DFT results

amorphous HfO2 film on amorphous In2O3, O atom (bonded to 1 O at 1.42 Å and 2 In at 2.20 to 2.22 Å; 3.6 Å from the defect's centre; 3.1 Å into the amorphous In2O3 from the interface) at an In vacancy with added 3 H (charge +6; 3.0 Å into the amorphous In2O3 from the interface) in a stack by PBEsol ΔSCF on HSE06 geometries (remark: atoms' shifts narrowly missed their lab check; one small model of the interface; includes a wider rearrangement of the stack; an unsure alignment) => core-level O 1s binding-energy shift (relative to the same atom without the defect) 3.29 eV, initial-state part of the O 1s shift (relative to the same atom without the defect) 2.98 eV, final-state (screening) part of the O 1s shift (relative to the same atom without the defect) 0.31 eV
amorphous In-Ga oxide (In:Ga = 1:1), O atom (neighbours Ga at 1.84 Å (which has 4 O), In at 2.03 Å (6 O), In at 2.08 Å (5 O); 2.5 Å from the defect) at interstitial H (charge -1; as H on metal; nearest metals In at 1.8 Å, In at 2.2 Å, In at 2.5 Å, Ga at 3.0 Å and Ga at 3.2 Å) by r2SCAN ΔSCF (remark: not checked against measurements; a learned potential made the glass; usually not the lowest form at this charge; without the cell's charged background, about 0.2 eV higher per unit of positive charge) => core-level O 1s binding-energy shift (relative to its element's mean in the defect-free film) 0.10 eV
bare GaAs(110) surface, O atom (bonded to Ru, and to As and Ga of the surface) of intact adsorbed RuO4, adsorption density 0.74 nm⁻² by r2SCAN ΔSCF on r2SCAN+rVV10 geometries (remark: not checked against measurements; partly dissociated, with a bond stretched by over 18%; a bond of the surface opens; less sure, as electrons probably drifted into a level that the hole pulls down) => core-level O 1s binding-energy shift (relative to O bonded to Ru in gaseous RuO4) -3.44 eV, final-state (screening) part of the O 1s shift (relative to O bonded to Ru in gaseous RuO4) -2.31 eV
W(001)/Hf0.5Zr0.5O2 (orthorhombic)/W(001) + 6.0 O/nm², O atom (bonded to 2 Zr at 2.06 to 2.49 Å and 2 Hf at 2.16 to 2.23 Å; 2.3 Å from the defect's centre; 4.3 Å into the orthorhombic Hf0.5Zr0.5O2 from the electrode's outer plane that the polarization points towards) at an O vacancy (2.1 Å into the orthorhombic Hf0.5Zr0.5O2 from the electrode's outer plane that the polarization points towards) in a stack by r2SCAN ΔSCF (remark: atoms' shifts narrowly missed their lab check; one small model of the interface; the stack has a lower, rebuilt form; the shift's zero is unsure by a few tenths of an eV) => core-level O 1s binding-energy shift (relative to the mean line 3 to 5.5 Å from the metal in the orthorhombic Hf0.5Zr0.5O2 without the defect) 0.56 eV